Calculated properties

Compound & Symmetry & Case & Method & Remark & Result \\
\hline
Mg2GaSn & I4/mmm & - & DFT (LDA) & - & density of states N(E) averaged over approximately EF ± 0.2 eV 0.421 states/eV per atom; average band velocity magnitude at EF 11.91 10⁵ m/s \\
CdHg2Zn2S5 & Imm2 & - & DFT (LDA) & doubtful: the gap is so narrow that the bands may be inverted & hole effective mass (harmonic mean over directions) 0.122 m_e \\
HfTiInN & P-3m1 & - & PBEsol+DMFT & - & largest persistent d-electron local moment in the paramagnet 0.130 μB; largest equal-time local magnetic moment of any d shell 1.567 μB; QP mass enhancement 1.151 \\
ordered Ge0.625Si0.375 & R3m & -1.2% [11-20] uniaxial strain & DFT-r2SCAN & - & strain-induced change in total energy 1.537 meV per atom; uniaxial stress (tension positive) -1.910 GPa \\
HfPdCuGa & F-43m & - & vdW-DF2 & - & density of states N(E) averaged over approximately EF ± 0.2 eV 0.419 states/eV per atom; average band velocity magnitude at EF 5.225 10⁵ m/s; modulus of rigidity (Hill average) 9.96 GPa; Hill Young's modulus EH 29.04 GPa; elastic tensor component C11 114.0 GPa; elastic tensor component C12 113.0 GPa \\
Pt2Au3 & R-3m & (0001) plane strained biaxially by -1% & MACE-MPA-0 (machine-learned potential) & without LO-TO splitting & ω_max(Γ) 140 cm-1 \\
MgAu2Al & Fm-3m & - & DFT-r2SCAN & - & mass density 11.11 g/cc; average nearest-neighbour interatomic distance 2.786 Å; length of lattice vector a 6.433 Å; avg. NN distance at the Mg site (8 neighbors) 2.786 Å \\
PdLiIn2 & Fm-3m & - & PET-OMat-S (machine-learned potential) & - & enthalpy of formation -0.46 eV per atom \\